DFT results

r²SCAN gives LaIr2Ga9 (space group No. 191) an elastic stiffness C11 of 154 GPa, an elastic stiffness C12 of 125 GPa, an elastic stiffness C13 of 61.0 GPa, an elastic stiffness C33 of 118 GPa and an elastic stiffness C44 of 47.2 GPa. r²SCAN predicts that BeP2 (space group C2/c) has an elastic stiffness C11 of 176 GPa, an elastic stiffness C12 of 52.4 GPa, an elastic stiffness C13 of 55.3 GPa, an elastic stiffness C22 of 176 GPa, an elastic stiffness C23 of 55.2 GPa and an elastic stiffness C33 of 174 GPa.